DFT results

trigonal Mo4AsP7 (space group P3m1, No. 156) by r²SCAN → ρ 5.591 g/cc, mean NN distance 2.272 angstrom, lattice constant a 6.729 angstrom, c 5.116 angstrom, mean separation ⟨d⟩ between arsenic and its 4 closest neighbors 2.436 angstrom, mean separation ⟨d⟩ between phosphorus and its 4 closest neighbors 2.363 angstrom
orthorhombic Al2TaAsO8 (space group Cmmm, No. 65) by r²SCAN → ρ 6.294 g/cc, mean NN distance 1.870 angstrom, lattice constant a 6.203 angstrom, cell length b 6.358 angstrom, c 5.858 angstrom, mean Al-site bond distance (CN = 6) 1.915 angstrom